optB88-vdW gives bcc Ti an electronic density of states near the Fermi level (within about 0.2 eV) of 2.240 states/eV per atom, a mean Fermi speed of 3.043 10⁵ m/s and a maximum local spin moment of 0.000 μ_B.
PBEsol gives Ta2W (P-3m1, trigonal) (in the WMo2 lattice) an electronic density of states near the Fermi level (within about 0.2 eV) of 0.865 states/eV per atom.
WC predicts that ZrTaCN (P3m1, trigonal) (+1.2% uniaxial deformation along [1-100]) has an electronic density of states near the Fermi level (within about 0.2 eV) of 0.719 states/eV per atom and a mean Fermi speed of 2.954 10⁵ m/s.
PBEsol gives Sn8AgNi (C222, orthorhombic) an electronic density of states near the Fermi level (within about 0.2 eV) of 0.402 states/eV per atom.
PBE gives MgB2Si2 (Pnnm, orthorhombic) an electronic density of states near the Fermi level (within about 0.2 eV) of 0.239 states/eV per atom.
Measurements on NiY (Pnma) find a melting point of 1070 °C (FeB type). PBEsol predicts that FeB-type NiY has an electronic density of states near the Fermi level (within about 0.2 eV) of 0.742 states/eV per atom and a melting point of 1324 K.
RPBE gives Mo2VSi6 (Fmmm, orthorhombic) (+3% (100) biaxial strain, out-of-plane dimension fixed) an electronic density of states near the Fermi level (within about 0.2 eV) of 0.371 states/eV per atom.
PBE gives InMg5 (P-62m, hexagonal) (+1.5% [0001] uniaxial strain, lateral dimensions fixed) (remark: doubtful) an electronic density of states near the Fermi level (within about 0.2 eV) of 0.466 states/eV per atom.
r2SCAN gives AlCNi3 (Pm-3m, cubic) an electronic density of states near the Fermi level (within about 0.2 eV) of 0.391 states/eV per atom.
LDA gives WTaSe4 (P-6m2, hexagonal) (in the TaWS4 lattice) an electronic density of states near the Fermi level (within about 0.2 eV) of 0.469 states/eV per atom.
LDA gives Sn2GeSi (Pmm2) (-0.5% biaxial strain in the (001) plane) an electronic density of states near the Fermi level (within about 0.2 eV) of 0.059 states/eV per atom, an E_strain of 0.484 meV/atom and a mean in-plane stress σ_∥ (positive = tensile) of -0.497 GPa.
LAK gives Sn2NTe (Pmm2, orthorhombic) an electronic density of states near the Fermi level (within about 0.2 eV) of 0.330 states/eV per atom.